{"compound": "Zr2Mn3Fe", "space_group": "Ama2", "method": "DFT-r2SCAN", "electric field gradient Vzz at Zr [×10²¹ V/m²]": 2.21, "asymmetry parameter η of the Zr EFG tensor": 0.64, "absolute value of the nuclear quadrupole coupling constant of zirconium [MHz]": 9.40, "highest Zr NQR frequency [MHz]": 2.64, "electric field gradient Vzz at Fe [×10²¹ V/m²]": -2.67, "asymmetry parameter η of the Fe EFG tensor": 0.22}
{"compound": "CaUV2O9", "space_group": "Pmn21", "method": "DFT-r2SCAN", "per-atom electron population of the occupied O(2p) states": 4.7, "centroid of the occupied O 2p PDOS (E_VBM = 0) [eV]": -2.02}
{"compound": "La4Ir3", "space_group": "C2/m", "method": "DFT-r2SCAN", "enthalpy of formation [eV/atom]": -0.74}
{"compound": "SrCa3Ru2O8", "space_group": "Iba2", "method": "DFT-HSE06", "calculated energy gap for one spin direction [eV]": 2.64}
{"compound": "Y3Mg2Ga", "space_group": "P-3m1", "method": "DFT-r2SCAN", "nearest-neighbour bond length d(Y–Mg) [Å]": 3.17, "nearest-neighbour bond length d(Y–Ga) [Å]": 3.18}
{"compound": "Nd2Cu2Cd", "space_group": "Cmmm", "method": "DFT-r2SCAN", "remark": "metallic, and in good metals electrons carry most of the heat", "bulk-to-shear modulus ratio": 3.40, "longitudinal sound velocity [km s⁻¹]": 3.35, "shear-wave speed cs [km s⁻¹]": 1.54, "mean acoustic wave velocity [km s⁻¹]": 1.73, "Debye characteristic temperature [K]": 182, "minimum lattice thermal conductivity [W/(m K)]": 0.44}
{"compound": "AgSnCl6", "space_group": "C2/m", "method": "r2SCAN+rVV10", "mh* at 7° from [101] [m₀]": 4.7, "hole effective mass along [010] [m₀]": 6.0, "mh* at 7° from [10−1] [m₀]": 45}
{"compound": "Sr6In2NF", "space_group": "Fm-3m", "method": "r2SCAN+rVV10", "Bader volume averaged over Sr sites [Å³]": 22.1, "Bader volume averaged over In sites [Å³]": 61.5, "Bader volume averaged over N sites [Å³]": 19.6, "Bader volume averaged over F sites [Å³]": 15.9}
{"compound": "C20H30Br2Th", "space_group": "Fmm2", "method": "r2SCAN+rVV10", "per-atom electron population of the occupied Th(6d) states": 2.0, "per-atom electron population of the occupied Th(5f) states": 0.5, "centroid of the occupied Th 5f PDOS (E_VBM = 0) [eV]": -1.21, "per-atom electron population of the occupied C(2p) states": 3.2, "per-atom electron population of the occupied H(1s) states": 0.7, "centroid of the occupied H 1s PDOS (E_VBM = 0) [eV]": -5.05}
{"compound": "Y6Zn5In", "space_group": "Immm", "method": "DFT-r2SCAN", "calculated band gap Eg [eV]": 0.00}
{"compound": "Hf3FeNi2", "space_group": "Cmmm", "method": "DFT-r2SCAN", "total DOS at the Fermi energy calculated with SOC [per eV per atom]": 0.78, "cohesion energy calculated with SO coupling [eV/atom]": 5.62}
{"compound": "C9H7ClN2S2", "space_group": "P21", "method": "r2SCAN+rVV10", "energy above the hull (EAH) [meV/atom]": 323, "cohesive energy [eV/atom]": 4.85, "calculated density [g cm⁻³]": 1.61}